When a 2D slab of Te2As2S is calculated with DFT-PBEsol, the EA is 5.09 eV. When a (010)-oriented surface of baddeleyite-type ScOF (10.2 Å film) is calculated with DFT (LDA), the EA is 1.27 eV. We ran MS1 on a (11-20)-oriented surface of Y2CF2 (P-3m1, #164) (10.9 Å film) and found that its EA is 1.57 eV. When a (110)-oriented surface of AgLa2P2O (C2/m, #12) (8.0 Å film) is calculated with DFT-HSE06, the EA is 2.19 eV. When a 2D slab of GaTe (R-3m, #166) (2 layers) is calculated with HSE06+D3, the EA is 3.73 eV. We ran TASK on a (110)-oriented surface of HgCdS2 (I-42d, #122) (8.3 Å film) and found that its EA is 3.87 eV. We ran DFT-r2SCAN on a (010) surface slab of PbS2 (about 10 Å thick, with Sn for the outermost Pb) and found that its EA is 3.86 eV. When a 2D slab of GeAsSe (C2/m, #12) (2 layers) is calculated with r²SCAN+D3(BJ)-ATM, the EA is 4.14 eV.